When gaseous C2H5F (name: fluoroethane) is calculated with G0W0@ωB97X-D3(BJ)//ωB97X-D3(BJ), the binding energy of occupied level 1 (counted from the highest, with levels of like energy grouped) is 12.7 eV, the binding energy of occupied level 2 (counted from the highest, with levels of like energy grouped) is 12.8 eV, the binding energy of occupied level 3 (counted from the highest, with levels of like energy grouped) is 14.3 eV, the binding energy of occupied level 4 (counted from the highest, with levels of like energy grouped) is 14.6 eV, the binding energy of occupied level 5 (counted from the highest, with levels of like energy grouped) is 16.0 eV and the binding energy of occupied level 6 (counted from the highest, with levels of like energy grouped) is 17.3 eV. Experimentally, SiC (3C, F-43m) has a defect level above the valence band of 730 meV (for B, acceptor, approximate) and a defect level above the valence band of 350 meV (for B, shallow acceptor). We ran HSE06 on B on C's site in 3C-SiC [F-43m] (net spin 1 μB at charge 0 and 0 μB at charge -1) and found that its transition level above valence band (0/-1) is 0.67 eV and its transition level below conduction band (0/-1) is 1.56 eV. We ran rev-vdW-DF2//r²SCAN+rVV10 on the reaction NH3(g) → N(surface) + 3/2 H2(g) on N adsorbed on clean Nb(110), coverage 1.1 nm⁻² (cell area 0.92 nm²) (remark: r2SCAN+rVV10 missed its lab check) and found that its mean reaction energy (from zero up to this coverage) is -2.03 eV. We ran ωB97M-V//r²SCAN+rVV10 on the etch step (*O)2Si(OH)2 + HF(g) + MeOH(g) → (*O)2SiF(OH) + CH3OH(g) + H2O(g) (HF replacing OH, with MeOH as the proton's relay) on silanol-terminated alpha-quartz SiO2 (0001) surface, 9.7 OH nm⁻², all geminal (cell area 1.44 nm²) (remark: not checked against measurements) and found that its co-adsorption energy of both molecules before reaction (negative if bound) is -0.98 eV, its reaction energy (from the separated reactants to the separated products) is 0.00 eV, its reaction energy (from the separated reactants to the separated products, at the best site found) is -0.09 eV, its reaction energy (from the separated reactants to the adsorbed products, before desorption) is -0.91 eV and its desorption energy of both gaseous products is 0.91 eV. When a Ti–Sn defect pair (Ti_Hf–Sn_Hf) in monoclinic HfO2 (charge +1, spin 1/2, about C1 symmetry, nucleus: O with 1 Ti at 2.06 Å, 1 Hf at 2.23 Å and 1 Sn at 2.27 Å, with the most spin) is calculated with HSE06, the net p spin on the atom (in its PAW sphere) is 0.670 electrons. We ran r²SCAN+rVV10 on a zero-bias junction of FE Hf0.5Zr0.5O2(001) (Pca2_1) with Ti-terminated TiN(111) on both sides (8 cation planes thick, ordered alloy, rock-salt TiN strained to fit the film, abrupt single-domain model, polarization counted from cubic fluorite, with 1/2 H added for each outermost cation at its top interface, polarized toward the top interface, at the interface that the polarization points toward) (remark: not checked against measurements) and found that its distance from the film's outermost cations to the electrode's first plane is 2.58 Å, its buckling of the electrode's first plane is 0.26 Å, its Bader charge of the nearer half of the electrode is 4.72 e/nm², its mean Bader charge of the film's outermost H is -0.73 e, its mean Bader charge of the film's outermost O is -1.36 e and its greatest height of the film's H beyond its outermost cations is 1.62 Å. When gaseous NbF4(NHtBu) (name: (tert-butylamido)tetrafluoroniobium) is calculated with ωB97M-V without VV10//ωB97X-D3(BJ) (remark: not checked against measurements), the mean static electronic polarizability is 14.9 Å³. When an Al atom inserted into amorphous Y2Si2O7 (charge: +3, configurational average over supercells) is calculated with HSE06 on r²SCAN geometries (remark: not checked against measurements; a learned potential made the glass; a lower path may be missing), the barrier to migrate 10 Å from its lowest site is 3.41 eV. When the reaction Al(CH3)2Cl* → Al(CH3)Cl* + CH3* on Al-terminated θ-CuAl2(001) precovered with 2.2 Me-amd per nm² (1.83 nm² cell, Me-amd: N,N'-dimethylacetamidinate) is calculated with harmonic transition-state theory on optB88-vdW//rev-vdW-DF2 (remark: the same calculation in rev-vdW-DF2 missed its lab check on clean surfaces' barriers; the layer has a lower arrangement that the search missed; the barrier may be too high, as the path starts above the reactants' lowest state; counts from the reactant's rearranged layer; the top may be too high, as its layer is in a higher form than the reactant's; may be too fast, as any rise to the separated fragments isn't counted), the log10 of the reaction probability per collision from the gas (300 °C, if the layer doesn't block it) is -1.3. When a F–B defect pair (F_O–B_Be) in bromellite (BeO) (lowest-energy configuration for each charge state) is calculated with DD-r²SCAN (remark: not checked against measurements), the relaxation volume (charge +1, Fermi level at the valence band top) is 2.8 Å³, the relaxation volume (charge +1, Fermi level at the conduction band bottom) is 11.0 Å³, the slope of the formation energy with tensile biaxial strain in the (001) plane (charge +1, Fermi level at the valence band top) is -52 meV/%, the slope of the formation energy with tensile strain under uniaxial stress along [100] (charge +1, Fermi level at the valence band top, minimum over orientations) is -54 meV/% and the slope of the formation energy with tensile strain under uniaxial stress along [100] (charge +1, Fermi level at the valence band top, maximum over orientations) is 49 meV/%. When the reaction CoCp(CO)2* → Co(cyclo[CCHCHCHCH])(CO)2* + H* on Co/Si-terminated CoSi(100) precovered with 15.4 H per nm² (A = 1.56 nm²) is calculated with RPBE//rev-vdW-DF2 (remark: the barrier may be too high, as the path starts above the reactants' lowest state), the energy of the transition state relative to the gas-phase reactant is 1.13 eV and the energy of the transition state less that on the clean surface, both relative to the gas is 1.58 eV. When NbCl5 adsorbed on Si-terminated NbSi2(10-12) precovered with 3.3 N(CH3)2 per nm² (1.53 nm² cell) is calculated with optB88-vdW//rev-vdW-DF2 (remark: the same calculation in rev-vdW-DF2 missed its lab check on clean surfaces; the layer rearranges into a higher form than its reference, and a lower one may exist; it may split as it lands; the search may have missed a lower arrangement of the layer), the change in adsorption energy from the clean surface (positive if weaker) is 0.92 eV. We ran G0W0@ωB97X-D3(BJ)//ωB97X-D3(BJ) on gaseous Ta(NtBu)(NEtMe)2 (name: (tert-butylimido)bis(ethylmethylamido)tantalum) (remark: not checked against measurements) and found that its binding energy of occupied level 13 (counted from the highest, with levels of like energy grouped) is 13.4 eV, its binding energy of occupied level 14 (counted from the highest, with levels of like energy grouped) is 13.9 eV, its binding energy of occupied level 15 (counted from the highest, with levels of like energy grouped) is 14.0 eV, its binding energy of occupied level 16 (counted from the highest, with levels of like energy grouped) is 14.7 eV, its binding energy of occupied level 17 (counted from the highest, with levels of like energy grouped) is 14.7 eV and its binding energy of occupied level 18 (counted from the highest, with levels of like energy grouped) is 15.2 eV. When atomic O adsorbed on Ru(10-15) precovered with 1.2 chd per nm² (1.69 nm² cell, chd: 1,3-cyclohexadiene) is calculated with rev-vdW-DF2 (remark: this method missed its lab check on clean surfaces), the formation energy (against H2O(g) and H2(g)) is -0.84 eV. When a Ga atom (bonded to 4 O; 3.47 Å from the defect) at an O vacancy holding one H (charge +1; as H on metal; the missing O was bonded to 3 Ga; nearest metals Ga at 1.6 Å, Ga at 2.7 Å, Ga at 3.2 Å, Ga at 3.4 Å and Zn at 3.4 Å) in amorphous Ga-Zn oxide (Ga:Zn = 2:1) is calculated with r2SCAN (remark: not checked against measurements; a learned potential made the glass; without the cell's charged background, about 0.2 eV higher per unit of positive charge; with the core hole its sign may differ), the initial-state Ga 1s binding-energy shift (relative to its element's mean in the defect-free film) is 0.16 eV and the initial-state Ga 1s binding-energy shift (relative to the same atom without the defect) is 0.07 eV. We ran ωB97M-V/SMD//B3LYP-D4 on the fifth transition state in the aqueous cleavage of the Si-N bond of Si(NH2)2(OH)-NHSiH3 (a cluster model of silicon nitride) by water (4 further explicit waters, in pure water, associative path; at this point: Si-N breaks) and found that its Si-N Wiberg bond order (bond to the leaving group) is 0.21, its intrinsic atomic orbital charge on the central Si is 1.78 e and its intrinsic atomic orbital charge on the leaving N is -0.97 e. When P42/nmc tetragonal Hf0.5Zr0.5O2:(Ta,N), Ta on 12.5% of cation sites, N on 6.25% of anion sites (zero stress, one Hf14Zr14Ta4O60N4 special quasirandom structure (SQS)) is calculated with r²SCAN+rVV10, the mean Bader charge of Ta is 2.90 e, the mean Bader charge of Hf is 2.73 e, the mean Bader charge of Zr is 2.69 e, the mean Bader charge of O is -1.35 e and the mean Bader charge of N is -1.64 e. When one impact of a neutral 50 eV Ar atom on CH3-terminated Si(111) (normal incidence, aimed 0.1 Å from the highest Si atom, on a line passing 0.96 Å from an H 2.3 Å above the top and 0.99 Å from an H 2.3 Å above the top, slab at 0 K) is calculated with r²SCAN+rVV10 on r²SCAN geometries (remark: not checked against measurements; a longer run might end differently; one trajectory, not a mean), the lasting energy change (of the relaxed slab holding the Ar and whatever left it, at rest, over the untouched slab and the free projectile) is 12.17 eV. We ran r²SCAN-D4//ωB97X-D3(BJ) on an intermediate of the gas-phase reaction RuCp2 + Si(NH2)(OSiH3)3 → Ru(NH2)Cp + Si(OSiH3)3(cyclo[CHCHCHCHCH]) (singlet, with both the old and the new bonds; second reactant: a molecular model of an amino group on oxide; surface modeled: silicon oxynitride) (remark: not checked against measurements) and found that its enthalpy at 298 K relative to the separated reactants is 153.8 kJ/mol. We ran transition-state theory with Eckart tunneling on ωB97M-V//ωB97X-D3(BJ) on MoCl4 + PH3 → Mo(PH2)Cl3 + HCl (gas-phase protonolysis) (remark: this method missed its lab check on rates) and found that its log10 of the rate constant in cm³ molecule⁻¹ s⁻¹ (100 °C, high-pressure limit) is -26.4, its log10 of the rate constant in cm³ molecule⁻¹ s⁻¹ (200 °C, high-pressure limit) is -23.6, its log10 of the rate constant in cm³ molecule⁻¹ s⁻¹ (300 °C, high-pressure limit) is -21.7 and its log10 of the rate constant in cm³ molecule⁻¹ s⁻¹ (400 °C, high-pressure limit) is -20.3. We ran r2SCAN on Si dissolved in C1 Zr1 [Fm-3m] (chemical potentials bounded by the elemental phases or spontaneous vacancy formation, competing compounds not considered) (remark: not checked against measurements) and found that its equilibrium activation energy of diffusion as an interstitial, from its most stable site (Zr-rich) is 5.46 eV and its equilibrium activation energy of diffusion as an interstitial, from its most stable site (C-rich) is 4.32 eV. When the 2H polytype of MoSe2 (P63/mmc) with antimony replacing 6.25% of the selenium (2.0×10²¹ dopant atoms per cm³) (layered bulk, neutral dopants in a periodic supercell, undoped r2SCAN+rVV10 lattice parameters, without SOC) is calculated with TASK on r²SCAN+rVV10 geometries (remark: not checked against measurements), the number of free holes per dopant is 1. When the reaction Zr* + 4 F* + 4 Hhfac(g) → Zr vacancy + Zr(hfac)4(g) + 4 HF(g) at a top Zr atom (originally bonded to 6 F; already out on the surface, 6.4 Å from its lattice site) on m-ZrO2(-111) fluorinated to 18.0 F per nm² (1.33 nm² cell of a rebuilt version of the surface) is calculated with ωB97M-V//r²SCAN+rVV10 (remark: r2SCAN+rVV10 missed its lab check on which materials etch; the last uptake includes an O atom's return to its site; the surface has many rebuilt forms, and lower ones may exist; the surface is metastable, as it has a lower form), the overall reaction energy per atom removed is 1.74 eV. We ran TASK on r²SCAN geometries on MgZnO2 (Pmc2₁) containing 6.6×10²⁰ cm⁻³ Mo dopants on Mg sites (Mo occupancy of 3.12% of the Mg sites) (ordered alloy, periodic array of neutral dopants, at the undoped r2SCAN lattice, site symmetry 1, no spin-orbit coupling) (remark: not checked against measurements; another form is close in energy, and other methods may prefer it; dopant states pin the Fermi level, so the carrier count is an estimate) and found that its calculated mean energy of the lowest majority-spin Mo d level in the gap (above the valence band edge) is 2.17 eV, its calculated bottom of the lowest majority-spin Mo d level in the gap (above the valence band edge) is 2.17 eV, its calculated top of the lowest majority-spin Mo d level in the gap (above the valence band edge) is 2.18 eV, its filling of the lowest majority-spin Mo d level in the gap is 100 % and its share on Mo of the lowest majority-spin Mo d level in the gap is 78 %. When perovskite CaTiO3 with 4 Ca replaced by Nd and 4 Ti by Al in a supercell of 8 formula units (SG P1, 1 SQS cell, unstressed, pc axes a ≤ b ≤ c) is calculated with r²SCAN+rVV10 (remark: not checked against measurements), the lattice constant a is 3.773 Å, the lattice constant b is 3.788 Å, the lattice constant c is 3.794 Å and the volume per formula unit is 54.22 Å³. We ran PBE0-D3(BJ)/SMD//B3LYP-D4 on the aqueous cleavage of the Si-Si bond of Si(OH)3-SiH2CH3 (a cluster model of carbon-doped silicon) by HF (3 additional explicit H₂O, etchant at 1 mol L⁻¹, associative reaction path) (remark: this method missed its lab check) and found that its Gibbs energy barrier at 25 °C (largest rise from the reactants or any minimum reached first) is 103.0 kJ/mol and its log10 of the Eyring rate per bond in s⁻¹ (25 °C, 1 mol/L of etchant) is -5.3. When the band of the bend of OH bonded to Ga and In (the 2nd highest in wavenumber of 4 such; one mode per cell) at the reacting site before the step O-H* + MoO2Cl2 → O-MoO2Cl* + HCl on a-InGaZnO4 with 6.9 surface OH sites per nm² (simulation cell of 1.2 nm²) is calculated with r²SCAN+rVV10 (remark: not checked against measurements; one small patch, and a learned potential made the glass), the infrared intensity (per cell, field normal to the surface) is 8.2 km/mol. We ran B3LYP-D4/C-PCM on the first transition state for oxidising the Si-Si bond of the cluster Si(SiH3)(OH)2-SiH3 (modelling silicon) with H2O2 in water (4 further explicit waters, etchant at 1 mol/L, multistep oxidation; at this point: Si-O forms and H transfer) and found that its Si-Si distance (bond to the leaving group) is 2.364 Å, its magnitude of the imaginary frequency is 460 cm-1, its Si-O distance (forming bond) is 1.989 Å and its angle between the forming bond and the bond to the leaving group is 85 degrees. When a Ga atom (bonded to 4 O; to 5 O without the defect; 2.63 Å from the defect) at an O vacancy (charge +2; the missing O was bonded to 2 Ga and 1 Zn; nearest metals Zn at 1.6 Å, Ga at 2.2 Å, Ga at 2.6 Å, Zn at 3.2 Å and Ga at 3.3 Å) in amorphous Ga-Zn mixed oxide with a molar Ga-to-Zn ratio of 1:1 is calculated with r2SCAN (remark: such values missed their lab check; a learned potential made the glass; includes a lasting rearrangement of the glass), the quadrupole coupling C_Q of ⁷¹Ga is 15.2 MHz and the field-gradient asymmetry η is 0.67. When a bilayer of H-WSTe (S-W-Te from the bottom) in AbA BaB stacking (sites lettered from the bottom, anions in capitals) is calculated with rev-vdW-DF2 (remark: not checked against measurements; rough, as the gap is nearly or fully closed; sensitive to the choice of valence shells), the interlayer spacing between the facing atomic planes is 3.222 Å. When the reaction Co(tmeda)* → Co(CH3N(CH2)CH2CH2N(CH3)CH3)* + H* on Co/Si-terminated CoSi2(110) (tmeda: tetramethylethylenediamine) is calculated with RPBE//rev-vdW-DF2 (remark: this method puts whole depositions too far uphill), the reaction energy (each species adsorbed separately) is 0.19 eV. We ran PW6B95-D3(BJ)//ωB97X-D3(BJ) on the bimolecular gas-phase exchange HfF4 + BBr3 → HfBrF3 + BBr2F (remark: not checked against measurements; part of the path wasn't followed, so the barrier may be higher) and found that its transition-state enthalpy at 298 K (relative to the separated reactants, singlet path) is -8.8 kJ/mol.